Computed values

[HSE06 on r2SCAN geometries] amorphous InGaZnO4, Ga atom (bonded to 4 O; 2.98 Å from the defect) at interstitial H (charge -1; as H on metal; nearest metals Zn at 1.7 Å, Ga at 1.8 Å, Zn at 2.7 Å, Ga at 2.9 Å and Zn at 3.0 Å) (remark: such values missed their lab check; a learned potential made the glass; usually not the lowest form at this charge): quadrupole coupling C_Q of ⁷¹Ga = 12.3 MHz